DFT results

Calculations on Np-237 Mossbauer data on NpTl6Cl12 (space group P-1, triclinic) with DFT-r2SCAN yield a mean isomer shift δ with respect to NpAl2 of -4 mm/s.
Calculations on AuZrSc (space group Cmcm, orthorhombic) with DFT-r2SCAN yield a Sc 3d projected DOS at the Fermi level (states/eV per Sc atom) of 0.93, a Zr 4d projected DOS at the Fermi level (states/eV per Zr atom) of 0.94 and an Au 5d projected DOS at the Fermi level (states/eV per Au atom) of 0.11.
Calculations on ordered AgInTe0.5S1.5 (space group C2, monoclinic) with r2SCAN+rVV10 yield an energy above the convex hull of 43 meV per atom, an atomization energy per atom of 3.40 eV per atom, a ρ of 5.29 g/cc and a ΔE_f with SOC of -0.477 eV per atom.
With r2SCAN+rVV10, we obtain for PtCs2I2Cl4 (space group I4/mmm, tetragonal) a theoretical lowest direct bandgap including spin-orbit interaction of 0.36 eV.